Calculated properties

[r²SCAN] tetragonal ordered HgGe0.5Si0.5As2 (I-4, #82), Ag at the Hg position (AgHg) (site 1 of 2), 1 out of 8: ΔE_sub = 0.47 eV
[HSE06] RbK2I3 (Immm), Ba substituting for K, 1 in 10 (remark: doubtful): ΔE_sub = 0.89 eV
[r²SCAN] hexagonal ZrNbW2N4 (zirconium niobium tungsten nitride) (P-6m2, #187), (11-20) facet, 5.9 Å slab: work function φ = 3.89 eV
[r²SCAN] hexagonal intermetallic CaAu5 (P6/mmm, #191) (remark: doubtful): electronic density of states near the Fermi level (within about 0.4 eV) = 0.359 states/eV per atom
[HSE06] hexagonal K2AgCuTe2 (potassium silver copper telluride) (P-6m2, #187): computed width of the largest electronic gap close to EF = 1.360 eV, computed highest occupied to lowest unoccupied eigenvalue gap = 1.360 eV
[r²SCAN] triclinic Ca3Bi3As2PSe2S (P1, #1): E_form = -1.03 eV atom⁻¹
[HSE06] triclinic In2GaPAs2 (P1, #1), Si at the P position (SiP), 1 out of 6 (remark: doubtful: it includes the strain energy of another functional's geometry): ΔE_sub = 2.01 eV
[SevenNet-l3i5 (machine-learned potential)] Zr3Mo3N4 (R32), Hf substituting for Zr, 1 in 12: ΔE_sub = -0.12 eV
[LDA] monoclinic Y6As3TeS2 (C2/m, #12), neutral As vacancy (VAs) (site 1 of 2), relative to the pure elements, supercell of 36 atoms (remark: doubtful: it includes the strain energy of another functional's geometry): ΔEf = 4.22 eV
[r²SCAN] Sc4IrCo2 (R-3m), (10-11) surface, 11.2 Å film: electronic density of states near the Fermi level (within about 0.2 eV) = 0.744 states/eV per atom
[MEAM (force field)] Mn3Fe5Co (Imm2): Debye temperature from elastic wave velocities = 434.3 K
[optB88-vdW] hexagonal Cd3SSe2 (P63mc, #186), neutral Cd self-interstitial (Cd_i), simulation box of 48 atoms: cell spin magnetic moment = 0.000 μB, maximum local spin moment = 0.000 μB
[r2SCAN+rVV10] monoclinic Ta2NiGe (tantalum nickel germanide) (P21/m, #11): volume per atom = 15.2 Å^3/atom
[BEEF-vdW] (010)-oriented orthorhombic intermetallic Ru3CuAl8 surface (Immm, #71), 12.5 Å slab: computed electronic band gap = 0.00 eV
[PBEsol] intermetallic Ir4Co5, (110)-oriented film, thickness ≈ 11 Å, indexed as {100} in the underlying cubic cell, Ru substituted for the outermost Co: electronic density of states near the Fermi level (within about 0.2 eV) = 1.419 states/eV per atom, spin polarization near the Fermi level = -11.09 %, maximum local spin moment = 1.393 μB
[MACE-MPA-0 (machine-learned potential)] (100)-oriented orthorhombic ordered Mg0.4Cd0.6Te surface (Imm2, #44), 4.6 Å slab: surface energy per unit area = 0.19 J/m^2
[HSE06] Y2Sc3InN6 (Pmm2): computed width of the largest electronic gap close to EF = 1.495 eV, computed highest occupied to lowest unoccupied eigenvalue gap = 1.495 eV
[HSE06] tetragonal intermetallic Hf2Au2In (P42/mnm, #136), Sn at the In position (SnIn), 1 out of 8: electronic density of states near the Fermi level (within about 0.4 eV) = 0.433 states/eV per atom
[r²SCAN] monoclinic ZrSnSSe3 (Pm, #6), nanosheet, layer number N = 1 (remark: doubtful: it includes the strain energy of another functional's geometry): E_form = -1.00 eV atom⁻¹
[PBEsol] trigonal ZrPd2O6 (zirconium palladium oxide) (P-31m, #162): lowest zone-centre optic mode frequency (negative when imaginary) = 193.9 1/cm
[r2SCAN+rVV10+SOC] orthorhombic K2LiGaAs2 (potassium lithium gallium arsenide) (Cmce, #64), (110) facet, 4.8 Å slab: surface energy per unit area = 0.53 J/m^2
[SevenNet-l3i5 (machine-learned potential)] tetragonal intermetallic Nb3Pd2 (I4/mmm, #139): Hill shear modulus = 22.30 GPa, polycrystalline Young's modulus (Hill) = 64.36 GPa, C11 = 226.2 GPa, C12 = 149.1 GPa, C13 = 175.9 GPa, C33 = 259.4 GPa
[rev-vdW-DF2] rhombohedral HfZrTaSe6 (hafnium zirconium tantalum selenide) (R3, #146), nanosheet, layer number N = 1: work function φ = 5.18 eV
[rev-vdW-DF2] monoclinic TaTi2SnS8 (tantalum titanium tin sulfide) (P2/m, #10): volume per atom = 20.1 Å^3/atom
[LDA] tetragonal ScHf2Si2 (scandium hafnium silicide) (P4/mbm, #127), (100) facet, 14.0 Å slab: work function φ = 3.92 eV
[LDA] monoclinic Hf2ZrS2Se4 (C2/m, #12) (remark: doubtful): electron effective mass = 0.46 m_e
[LDA (VWN)] hexagonal Ti4N2AsSb (P-6m2, #187), O at the N position (ON), 1 out of 8: electronic density of states near the Fermi level (within about 0.4 eV) = 0.519 states/eV per atom
[BEEF-vdW] orthorhombic nickel monoboride (NiB) (Pnma, #62), (010) facet, 8.9 Å slab: electronic density of states near the Fermi level (within about 0.2 eV) = 0.383 states/eV per atom
[r2SCAN+rVV10] Fe2Al (I4/mmm), (100) surface, 4.3 Å film: electronic density of states near the Fermi level (within about 0.2 eV) = 0.439 states/eV per atom, spin polarization near the Fermi level = -4.03 %, maximum local spin moment = 3.020 μB
[PBEsol] NaO (Cmce), (110) surface, 10.7 Å film: ionisation energy = 3.20 eV
[PBEsol] cubic intermetallic Ta3Ru (Fm-3m, #225): electronic density of states near the Fermi level (within about 0.2 eV) = 0.578 states/eV per atom, mean Fermi velocity ⟨vF⟩ = 5.269 10⁵ m/s
[PBEsol] (10-10)-oriented hexagonal intermetallic Nb2V3Fe surface (P63/mmc, #194), 8.6 Å slab: work function φ = 4.25 eV